DFT results

The boron recoil atom in BN (h-BN structure, bonded to 3 N, 192-atom cell, 0 K, r2SCAN+rVV10 lattice parameters, PKA direction [-0.54 -0.46 1 0.4] in four-index notation, 43° off-bond, 0.8 Å impact parameter on the B atom 5.0 Å ahead, individual trajectory, recoil energy 32.6 eV) was studied in r2SCAN molecular dynamics (remark: there may be one vacancy fewer), where its number of surviving B vacancies equals 1 and its number of surviving N vacancies equals 1.